Crystal	Symmetry	Case	Functional	Computed E_g [eV]
Ga2RhRu	P4/mmm, No. 123	-	WC	0.00
Cu4AuEr	F-43m, No. 216	(001) in-plane biaxial strain of -2.4%	HSE06 hybrid DFT	0.00